Calculated properties

Task: estimate the r2SCAN+rVV10//rev-vdW-DF2 result for HiPr-amd adsorbed on Al-terminated NiAl(100) (HiPr-amd: N,N'-diisopropylacetamidine) (remark: the same calculation in rev-vdW-DF2 missed its lab check on binding energies).
Answer: harmonic free energy of adsorption at 10 Pa (200 °C) -1.37 eV, harmonic free energy of adsorption at 10 Pa (300 °C) -1.03 eV and harmonic free energy of adsorption at 10 Pa (400 °C) -0.69 eV

Task: estimate the optB88-vdW//rev-vdW-DF2 result for AlF/Rh(100) (remark: the same calculation in rev-vdW-DF2 missed its lab check on binding energies).
Answer: harmonic free energy of adsorption at 10 Pa (200 °C) -2.36 eV, harmonic free energy of adsorption at 10 Pa (300 °C) -2.13 eV and harmonic free energy of adsorption at 10 Pa (400 °C) -1.90 eV

Q: What does rev-vdW-DF2 give for IrF4/Ir(100) (remark: this method missed its lab check on binding energies)?
A: The harmonic free energy of adsorption at 10 Pa (200 °C) is -1.67 eV, the harmonic free energy of adsorption at 10 Pa (300 °C) is -1.40 eV and the harmonic free energy of adsorption at 10 Pa (400 °C) is -1.14 eV.

Q: What does RPBE//rev-vdW-DF2 give for AlCpCl2 adsorbed on Al/Cu-terminated η2-CuAl(001) (axes b < c < a) (remark: the same calculation in rev-vdW-DF2 missed its lab check on binding energies)?
A: The harmonic free energy of adsorption at 10 Pa (200 °C) is 0.36 eV, the harmonic free energy of adsorption at 10 Pa (300 °C) is 0.63 eV and the harmonic free energy of adsorption at 10 Pa (400 °C) is 0.90 eV.